Computed values

According to rev-vdW-DF2, H absorbed interstitially just under the (111) surface of Pd (adsorbate density 10.1 H nm⁻² (6/cell), lowest-energy position of the weakest-bound atom for depths from 2.15 to 4.3 Å, remaining adsorbates on the surface) (remark: this method missed its lab check on pure metals) has an energy relative to the adsorbed state H* of 0.45 eV.
At the RPBE on rescaled rev-vdW-DF2 geometries level, subsurface interstitial H under the Rh(100) surface (the most weakly bound atom of an adsorbed layer of 10.4 H atoms/nm² (6 per cell), with the others left on the surface, most stable site 2.15 to 4.3 Å deep) (remark: the same calculation in rev-vdW-DF2 missed its lab check on pure metals) shows an energy relative to the adsorbed state H* of 0.69 eV.
According to BEEF-vdW on rescaled rev-vdW-DF2 geometries, H absorbed interstitially just under the (10-11) surface of Ru (adsorbate density 10.6 H nm⁻² (7/cell), lowest-energy position of the weakest-bound atom for depths from 2.15 to 4.3 Å, remaining adsorbates on the surface) (remark: the same calculation in rev-vdW-DF2 missed its lab check on pure metals) has an energy relative to the adsorbed state H* of 0.87 eV.
At the BEEF-vdW on rescaled rev-vdW-DF2 geometries level, atomic hydrogen incorporated interstitially just below the Si-terminated (021) facet of ZrSi2 (axes c < a < b, the most weakly bound atom of an adsorbed layer of 9.8 H atoms/nm² (6 per cell), with the others left on the surface, most stable site 2.58 to 5.16 Å deep) (remark: the same calculation in rev-vdW-DF2 missed its lab check on pure metals) shows an energy relative to the adsorbed state H* of 1.14 eV.
At the RPBE on rescaled rev-vdW-DF2 geometries level, H at a subsurface interstitial site of the Si/Ti-terminated TiSi(210) surface (axes b < c < a, the most weakly bound atom of an adsorbed layer of 10.3 H atoms/nm² (10 per cell), with the others left on the surface, most stable site up to 2.15 Å deep) (remark: the same calculation in rev-vdW-DF2 missed its lab check on pure metals) shows an energy relative to the adsorbed state H* of 0.05 eV.